Computed values

crystal & space group & case & method & remark & result \\
\hline
ferroelectric SBT & - & Sc_Ta center & r2SCAN with HSE06 band edges & a further charge may be stable & most positive stable charge 0.00 e; minimum stable charge q_min -2 e \\
ZnMgO2 & Pmc21, No. 26 & Fe_Zn center, an ordered alloy & HSE06 & this method missed its lab check & most positive stable charge 1 e; minimum stable charge q_min 0.00 e \\
Ge4Se3S & P-1, No. 2 & Co_Ge center, an ordered alloy, on the 2i site with 1 S + 2 Se neighbours at a mean 2.53 Å & r2SCAN+rVV10 with HSE06 band edges & a further charge may be stable; this method missed its lab check & most positive stable charge 0.00 e; minimum stable charge q_min -1 e \\
silicon-I & - & Pd_Si center & HSE06 & - & most positive stable charge 1 e \\
zinc-blende ZnS & F-43m & interstitial F & DD-RSH-CAM & a lower state may be missing; this method missed its lab check & most positive stable charge 1 e; minimum stable charge q_min -1 e \\
GaAl7N8 & Cm & interstitial Pd, an ordered alloy & HSE06 & a lower state may be missing; a charge may not be stable; this method missed its lab check & most positive stable charge 3 e \\
galena (PbS) & Fm-3m & interstitial B & r2SCAN+rVV10 with HSE06 band edges & a lower state may be missing; a further charge may be stable; this method missed its lab check & most positive stable charge 3 e; minimum stable charge q_min 0.00 e \\
rock-salt lead(II) selenide & Fm-3m, No. 225 & Pt_Pb center & HSE06 & a further charge may be stable; a charge may not be stable; a lower state may be missing; this method missed its lab check & most positive stable charge 2 e \\